| Crystal | Space group | System | Theory | Remark | Result |
|---|---|---|---|---|---|
| α-cristobalite SiO2(101) with 4.9 single silanols per nm² | - | band of the symmetric Hf-C stretch of CH bonded to two C and Hf (mixed with the skeletal bend at Hf bonded to five C and three O; one mode per cell) at the reacting site before the step O-Hf(C5H5)(OH)2* + H2O → O-Hf(OH)3* + CpH (earlier: HfCp(NMe2)3 binds at O-H and loses NMe2 as HNMe2, then H2O replaces the grafted group's NMe2 with OH, releasing HNMe2 (twice)), 1.6 nm² cell | r²SCAN+rVV10 | not checked against measurements; less sure, as it couples to atoms that were held | infrared intensity (per cell, field normal to the surface) 11 km/mol |
| oxygen vacancy (V_O) close to the interface between amorphous HfO2 and amorphous SiO2 | - | 2.0 Å into the amorphous HfO2 from interface 2, total charge +1, reaction: H in the O vacancy → the vacancy + H on a nearby anion | r²SCAN + harmonic transition-state theory | one path at one site in one model; only H's modes are counted; no tunnelling; not checked against measurements | kinetic isotope effect on the forward rate, hydrogen over deuterium (at 125 °C) 1.3; kinetic isotope effect on the forward rate, hydrogen over deuterium (at 400 °C) 1.4; kinetic isotope effect on the reverse rate, hydrogen over deuterium (at 125 °C) 3.0; kinetic isotope effect on the reverse rate, hydrogen over deuterium (at 400 °C) 2.1 |
| sapphire (Al2O3) | - | Hf(Al)-La(Al), charge 0, spin 1/2, about C3 symmetry, nucleus: Al with 6 O at 1.82 to 1.99 Å, 2.89 Å from the atom with the most spin, mean of 3 alike | r²SCAN on HSE06 geometries | the isotropic part lacks core polarization | isotropic ²⁷Al hyperfine coupling a 5.13 MHz; axial ²⁷Al hyperfine coupling b (A∥ = a + 2b) 0.41 MHz |
| BN | F-43m | interstitial B, net spin 1 μB at charge +2 and 0 μB at charge +1 | HSE06 + one-dimensional multiphonon theory | one charge is never the lowest (negative U); one vibration describes it poorly; such values missed their lab check badly, and real capture can be far faster | direct multiphonon capture cross-section at 300 K (hole capture at charge +1) 2e-17 cm²; direct multiphonon capture cross-section at 150 K (hole capture at charge +1) 2.5e-18 cm²; direct multiphonon capture cross-section at 450 K (hole capture at charge +1) 5.2e-17 cm²; direct multiphonon capture coefficient at 300 K (hole capture at charge +1) 2.4e-10 cm³/s; activation energy of the capture cross-section near 300 K (hole capture at charge +1) 0.07 eV |
| gaseous SnCl2(thf) | - | name: dichloro(tetrahydrofuran)tin | binary-encounter-Bethe (BEB) theory on G0W0 levels//ωB97X-D3(BJ) | not checked against measurements | electron-impact ionization rate coefficient (Maxwellian electrons, kT = 2 eV) 6.9e-16 m³/s; electron-impact ionization rate coefficient (Maxwellian electrons, kT = 3 eV) 5.5e-15 m³/s; electron-impact ionization rate coefficient (Maxwellian electrons, kT = 5 eV) 3.5e-14 m³/s; electron-impact ionization rate coefficient (Maxwellian electrons, kT = 10 eV) 1.7e-13 m³/s |
| amorphous indium-gallium oxide (1:2 In:Ga) | - | O atom (bonded to 2 In and 1 Ga; 2.83 Å from the defect) at interstitial H (charge -1; as H on metal; nearest metals Ga at 1.6 Å, Ga at 2.0 Å, Ga at 2.9 Å, Ga at 3.0 Å and In at 3.1 Å) | r2SCAN | not checked against measurements; a learned potential made the glass; usually not the lowest form at this charge; without the cell's charged background, about 0.2 eV higher per unit of positive charge; with the core hole its sign may differ | initial-state O 1s binding-energy shift (relative to its element's mean in the defect-free film) -0.56 eV; initial-state O 1s binding-energy shift (relative to the same atom without the defect) -0.01 eV |
| InGaZnO4 (amorphous) | - | In atom (with a share of the trapped electrons; neighbours O at 2.12, 2.13, 2.21 and 2.27 Å; nearest metal In at 2.83 Å; 1.78 Å from the defect) at an O vacancy with one H 3.5 Å away (charge -1; as H on metal; the missing O was bonded to 3 In and 1 Ga; the metals nearest to the vacant site are In at 1.6 Å, In at 1.8 Å, In at 2.2 Å, Zn at 3.5 Å and Ga at 3.6 Å) | r²SCAN ΔSCF | not checked against measurements; a learned potential made the glass; metals trap two of the electrons, and in HSE06 such forms are almost never as stable as charge +1; without the cell's charged background, about 0.2 eV higher per unit of positive charge | core-level In 3d binding-energy shift (relative to its element's mean in the defect-free film) -0.09 eV |
| O-modified Al(110) (1.1 O nm⁻² added to the bare surface) | - | recoil ejection of O from the surface, outermost O atom with 3 O-Al bonds to the surface, 9.075 eV recoil along the outward surface normal, 0.90 nm² cell, 0 K, single trajectory | r²SCAN molecular dynamics | - | greatest force pulling the O back 4.34 eV/Å; rise of the O at the greatest force 1.16 Å; angle of its flight from the normal (as the O comes clear) 42 degrees; kinetic energy of its lateral motion (as the O comes clear) 0.36 eV; kinetic energy of the slab (as the O comes clear) 0.47 eV; largest displacement in the slab (as the O comes clear) 0.80 Å |
| the reaction HCOOH* → HCO* + OH* on Ir(111) precovered with 2.9 PF3 per nm² | - | 1.03 nm² cell | r²SCAN+rVV10//rev-vdW-DF2 | the same calculation in rev-vdW-DF2 missed its lab check on clean surfaces' barriers | activation barrier from the adsorbed reactant 0.36 eV; reverse activation barrier from the separately adsorbed products 0.36 eV; energy of the transition state less that on the clean surface, both relative to the gas 0.04 eV |
| Si | No. 227 | substitutional Pd on the Si site at the 30° Shockley partial dislocation, Burgers vector 1/6⟨112⟩, line along ⟨110⟩, glide plane (111), core structure: glide set, with its core atoms paired along the line, one defect per 15.4 Å of line | HSE06 on r²SCAN geometries | not checked against measurements | most stable charge state (at the core, Fermi level at mid-gap) 0.00 e; most stable charge state (in the bulk, Fermi level at mid-gap) 0.00 e; transition level above the bulk valence band (0/-1, at the core) 0.78 eV; transition level above the bulk valence band (-1/-2, at the core) 1.05 eV; transition level above the bulk valence band (+2/+1, in the bulk) 0.07 eV; transition level above the bulk valence band (+1/0, in the bulk) 0.36 eV |
| reaction TiCpCl3* → Ti(cyclo[CCHCHCHCH])Cl3* + H* on Al-terminated Al3Ti(110) precovered with 17.1 H per nm² | - | slab cell with a surface area of 1.4 nm² | RPBE//rev-vdW-DF2 | the layer rearranges into a higher form than its reference, and a lower one may exist; the surface itself rearranges; the search may have missed a lower arrangement of the layer; the reactant is unbound in this method, so this means little | activation barrier from the adsorbed reactant 1.33 eV |
| O_i near the a-Al2O3/a-SiO2 interface | - | 2.7 Å from interface 1 in a-Al2O3, coordinated by 1 Al and 1 Si in the 0 charge state and by 3 Al in the -2 charge state | HISS | one site in one model; a metastable level in HSE06; includes a wider rearrangement of the stack; not converged with the cell's size; its depth differs with its charge; the same calculation in HSE06 missed its lab check | transition level above valence band of amorphous Al2O3 (-1/-2) 1.03 eV |
| the reaction Al(N(CH3)2)I2* → AlI2* + N(CH3)2* on Al/Cu-terminated θ-CuAl2(101) | - | - | optB88-vdW//rev-vdW-DF2 | the same calculation in rev-vdW-DF2 missed its lab check | activation barrier from the adsorbed reactant 0.62 eV; energy of the transition state relative to the gas-phase reactant -1.76 eV |
| Au | Fm-3m | Be on Au's site at the coherent twin boundary on (111) | r²SCAN (VASP) | - | relaxation volume (far from the fault) -4.0 Å³ |
| gas-phase conversion of ReCl5 to Re(NH2NH)Cl4 via protonolysis by N2H4 with release of HCl | - | - | r²SCAN-D4//ωB97X-D3(BJ) | the same calculation in ωB97M-V missed its lab check on activation energies; strong spin-orbit coupling is left out | activation enthalpy at 298 K (from separated reactants, triplet path) -58.9 kJ/mol |
| gas-phase dissociative ionization e⁻ + IrCp(CO)(thf) → IrCp(CO)⁺ + THF + 2 e⁻ | - | thf: tetrahydrofuran | r²SCAN-D4//ωB97X-D3(BJ) | not checked against measurements | thermochemical threshold energy at 0 K 8.14 eV |
| reaction Sc(Me-amd)3(g) + SiH2Cl2(g) → ScSi(s) + 3 CH3NC(CH3)NCH2(g) + 3/2 H2(g) + 2 HCl(g) | - | Me-amd: N,N'-dimethylacetamidinate | ωB97M-V with measured sublimation enthalpies and rev-vdW-DF2's formation energy of the solid | this method missed its lab check | reaction enthalpy at 298 K 7.93 eV |
| WS2 | - | recoiling S atom, 2H polytype, bonded to 3 W, 150-atom cell at 0 K, at r2SCAN+rVV10's lattice, kicked about 3° off [10-10], 65° from pointing at a bonded neighbour, on a line that passes 1.4 Å from the W atom 3.7 Å ahead | r²SCAN molecular dynamics | may be off, as a trajectory didn't conserve energy well | greatest kinetic energy of any other atom (after a recoil of 24.8 eV) 3.7 eV |
| the aqueous cleavage of the Si-N bond of SiF3-N(SiH3)2 (a cluster model of silicon nitride) by acid hydrolysis with H3O⁺ | - | 4 further explicit waters, etchant at 1 mol/L, associative path | LC-ωPBE-D3(BJ)/SMD//B3LYP-D4 | this method missed its lab check; the change with temperature is unreliable; probably too high, as the hydronium must stay beside the bond; ωB97M-V's Si-N barriers are far below those from measured etch rates | log10 of the Eyring rate per bond in s⁻¹ (80 °C, 1 mol/L of etchant) 4.3; log10 of the Eyring rate per bond in s⁻¹ (160 °C, 1 mol/L of etchant) 4.1 |
| Ga2O3 (amorphous) | - | Ga atom (bonded to 4 O; 3.96 Å from the defect) at an O vacancy (charge +2; the missing O was bonded to 3 Ga; nearest metals Ga at 2.2 Å, Ga at 2.5 Å, Ga at 2.5 Å, Ga at 3.0 Å and Ga at 3.6 Å) | r2SCAN | such values missed their lab check; a learned potential made the glass; the sign means little, as η is near 1 | quadrupole coupling C_Q of ⁷¹Ga 18.7 MHz; field-gradient asymmetry η 0.96 |
| Sb at the Σ9 (221)[1-10] symmetric tilt grain boundary in bcc Mo | - | one solute atom per 0.89 nm² | r2SCAN | not checked against measurements | free-surface segregation energy from a substitutional site in bulk Mo (negative if bound) (solute left where the cleavage finds it) -2.71 eV |
| diamond-cubic Ge | No. 227 | As(Ge)-As(Ge), lowest-energy configuration for each charge state | r2SCAN | the pair may not be bound | transition level above valence band (+1/0) 0.32 eV; pressure coefficient of the transition level's height above the valence band (+1/0) -15 meV/GPa; pressure coefficient of the transition level's depth below the conduction band (+1/0) 61 meV/GPa |
| amorphous In-Ga-Zn oxide (In:Ga:Zn = 3:2:1) | - | Ga atom (with a share of the trapped electrons; neighbours O at 1.85, 1.94, 2.00 and 2.08 Å; nearest metal In at 2.89 Å; 1.77 Å from the defect) at an O vacancy (charge 0; the missing O was bonded to 2 In, 1 Ga and 1 Zn; nearest metals In at 1.7 Å, Ga at 1.8 Å, Zn at 2.2 Å, In at 2.4 Å and In at 3.4 Å) | r2SCAN | a learned potential made the glass | gain of s electrons in the atom's sphere (relative to the same atom without the defect) 0.06 |
| the reaction Co(tmeda)Cl2* → Co(tmeda)Cl* + Cl* on Co/Si-terminated CoSi(100) precovered with 3.8 I per nm² | - | 1.56 nm² cell, tmeda: tetramethylethylenediamine | rev-vdW-DF2 | this method missed its lab check on clean surfaces' barriers; the search may have missed a lower arrangement of the layer; any barrier to entering the layer is left out | energy of the transition state relative to the gas-phase reactant -2.17 eV |